First-principles data

## Mg₃GeTa₆O₂₀ (space group #35)
HSE06 results
net magnetic moment: 0.00 μB/atom

## Mn₂Rh₃AgIn₂ (space group #59)
r²SCAN results
density: 9.88 g/cm³
energy above competing phases: 31 meV/atom
cohesive energy: 4.20 eV/atom
states at Fermi level: 0.31 per eV per atom

## Ti₅Pd₂₅Te₈ (space group #87)
PBEsol results
net magnetic moment: 0.00 μB/atom

## Sr₄Ga₆O₁₂(O₂) (space group #160)
HSE06 results
volume: 17.0 Å³/atom

## SrY₂Te₄ (space group #62)
r2SCAN+rVV10 results
bulk modulus: 45 GPa

## VO2(M1) (space group P21/c)
r2SCAN+U results
swelling on filling with Li: 9.1 %
mean voltage on filling with Li: 2.33 V
energy above rivals once filled with Li: 73 meV per atom
Li atoms taken up per formula unit: 0.5
mean binding energy of Li in the voids: 2.33 eV

## MgTaN₂ (space group #166)
r²SCAN results
volume: 10.3 Å³/atom

## PtIn (space group #198)
r²SCAN results
shear modulus: 34 GPa
Young's modulus: 94 GPa

## La₃Si₄ (space group #71)
r²SCAN results
largest atomic moment: 0.10 μB
magnetisation: 0.04 T
size of the spin polarisation at Fermi level: 23 %
lead of parallel spins over the best other order: 9 meV per magnetic atom

## scandium(III) sulfide (space group #70)
HSE06 results
theoretical least direct gap: 2.02 eV
lab value: band gap 2.8 eV

## CsTa₁₂Ge₃C₆Se₆ (space group #189), (0001) surface
the study of adsorption in HSE06 (starting from r2SCAN's structures) results
adsorption energy of O by HSE06: 2.67 eV

## Ca9Si4O16(O2) (space group P21), (201) surface
r²SCAN results
surface energy: 1.17 J/m2

## Mg₂ZnBeSe₄ (space group #82)
r²SCAN results
theoretical band gap: 3.14 eV

## CsPd₃PtTe₂ (space group #38)
r²SCAN results
volume: 25.3 Å³/atom

## cadmium metastannate (space group #161)
an optimally tuned hybrid (PBE-based, with a spin-orbit correction) results
theoretical excess of the least direct gap over the band gap, by the optimally tuned hybrid: 0.00 eV

## Mg8TiHg7 (space group R3m)
r²SCAN results
bulk modulus: 59 GPa

## Dy₃Sc₂Ga₃O₁₂ (space group #1)
r²SCAN results
remark: 4f moments left out
net magnetic moment: 0.00 μB/atom

## orthorhombic yttrium molybdate (space group #60)
HSE06 results
theoretical band gap: 5.48 eV
lab value: Y2Mo3O12 (phase not stated): optical gap 4.1 eV (undoped, sol-gel sample, absorbs water, optical absorption)

## CdAlSbSe (space group #160)
QSGW with the vertex results
band gap by QSGW with the vertex: 1.69 eV
least direct gap by QSGW with the vertex: 1.69 eV

## Ca20PbHgSn6As6Se18 (space group P31m)
HSE06 results
theoretical band gap: 1.20 eV

## LiSr₄BiTe₃ (space group #129)
r2SCAN+rVV10 results
density: 5.06 g/cm³
energy above competing phases: 15 meV/atom
cohesive energy: 3.83 eV/atom

## NaPb₂NdTi₄O₁₂ (space group #6)
r²SCAN results
remark: 4f moments left out
net magnetic moment: 0.00 μB/atom

## KSc₃S₅ (space group #62)
HSE06 results
theoretical band gap: 2.05 eV

## Li₃Ti₃Ta₅Co₈Si₈ (space group #38), (102) surface, spin polarisation off
r²SCAN results
remark: may be polar
surface energy: 2.29 J/m2